Calculated properties

formula, system, method, remark, ΔEB(Zr 3d5/2) relative to the substrate line [eV], initial-state part of BE(Zr 3d5/2) − BE(substrate Zr 3d5/2) [eV], ΔBE_final(Zr 3d5/2) vs. substrate peak [eV]
"hydroxylated monoclinic ZrO2(-111), with 4.5 bridging OH per nm²", "Zr atom (in Br3Zr; bonded to 3 Br, and to 3 O of the surface) of the adsorbed product of the step O-H* + ZrBr4 → O-ZrBr3* + HBr, coverage 0.75 per nm²", r²SCAN ΔSCF on r²SCAN+rVV10 geometries, "its lab check passed, but had no case like this; the product may have lower forms; less sure for a transition metal in a compound", 0.34, 0.43, -0.09